Within WC, AlGaInSbP₄ (space group Pm) (remark: doubtful: the cell and its end members may not have kept one structure) is found to have an enthalpy of mixing ΔH_mix from the Amm2 end members InGaAl₂P₄ and InGaSb₂P₄ of 88.51 meV per atom.